| crystal | space group | method | remark | result | expt. |
|---|---|---|---|---|---|
| S2Se2VW | #8 | r²SCAN+rVV10 | - | ρ 6.710 g/cm3; mean nearest-neighbour (NN) spacing 2.399 angstrom; a 12.51 angstrom; b 3.245 angstrom; unit-cell edge length c 5.619 angstrom; conventional unit-cell parameter β 97.54 degrees | - |
| SrZnSi | P6<sub>3</sub>/mmc | GGA-PBEsol | - | ρ 4.338 g/cm3; mean nearest-neighbour (NN) spacing 2.734 angstrom; a 4.237 angstrom; unit-cell edge length c 8.917 angstrom; average distance from the Sr site to its 12 nearest neighbors 3.310 angstrom | density 4.13 g/cm³ (Ni2In type, direct density measurement), a = 4.3, c = 9.02 Å (Ni2In type, X-ray diffraction) |
| CuSn<sub>2</sub>Sb | R-3m | GGA-PBEsol | doubtful | intraband plasma frequency ω<sub>p</sub> (E ∥ ab) 7.825 eV | - |
| Pt<sub>3</sub>Zn | I4/mmm | r²SCAN | - | ρ 18.16 g/cm3; mean nearest-neighbour (NN) spacing 2.750 angstrom; a 3.934 angstrom; unit-cell edge length c 7.690 angstrom; average distance from the Pt site to its 12 nearest neighbors 2.761 angstrom | - |